First-principles data

HSE06 gives Co2BiAsS2 [P21] an E_f of -0.28 eV atom⁻¹.

r²SCAN gives Sr3In2Cu2O5Se2 [I4/mmm] an E_f of -1.90 eV atom⁻¹.

vdW-DF3-opt2 gives ordered TiSnS3.5Se0.5 [P3m1] (remark: doubtful: the gap is so narrow that the bands may be crossed or inverted) a computed smallest direct gap of 0.178 eV.

HISS predicts that NbS2 (niobium disulfide) [R-3m] (ε_[11-20] = -1%, uniaxial) has a computed band gap of 0.00 eV. When unstrained NbS2 (phase not stated) is measured, the band gap is 0 eV (a metal, no gap).